Computed values

According to r²SCAN, ordered Ge0.5Si0.5O2 (F-43m, cubic) has a volume of 19 Å³/atom.

According to GGA-PBEsol, Zr6BSnSi (P-62c) has a volume of 19 Å³/atom.

According to GGA-PBEsol, Th5Bi3 (P63/mcm) has a volume of 31 Å³/atom.

According to r2SCAN+rVV10, Ge4SSe3 (Pm) (+2% uniaxial strain along [100]) has a volume of 23 Å³/atom.

At the rVV10 level, TaW3Se4Te4 (P3m1, trigonal) shows a volume of 24 Å³/atom.

At the rev-vdW-DF2 level, Sn2PtS5Se (P3m1, trigonal) shows a volume of 22 Å³/atom.

At the BLYP level, ordered NbAs0.25P0.75 (C2, monoclinic) (+0.8% biaxial strain in the (001) plane) shows a volume of 18 Å³/atom.

At the MACE-MPA-0 (machine-learned potential) level, TaTiWMo (Pmmn) (+1.5% uniaxial strain along [100]) shows a volume of 17 Å³/atom.

At the SevenNet-l3i5 (machine-learned potential) level, ordered Hf0.75Zr0.25N (R-3m, rhombohedral) (+2% biaxial strain in the (10-10) plane) shows a volume of 12 Å³/atom.

According to GGA-PBEsol, TaNbC2 (Pmma) has a volume of 11 Å³/atom.

According to DFT-LDA, GaPb3 (Fm-3m, cubic) has a volume of 27 Å³/atom.

According to GGA-PBEsol, Ti4IrAg3 (P4/mmm, tetragonal) has a volume of 16 Å³/atom.

According to GGA-PBE, rock-salt SrTe has a volume of 38 Å³/atom.

At the GFN1-xTB (tight binding) level, CSi5 (P-6m2, hexagonal) (-0.5% biaxial strain in the (0001) plane) shows a volume of 18 Å³/atom.

According to r²SCAN, Sc4GeO8 (C2/m, monoclinic) has a volume of 12 Å³/atom.

At the PET-OMAD-S (machine-learned potential) level, YScAuGa (F-43m) shows a volume of 21 Å³/atom.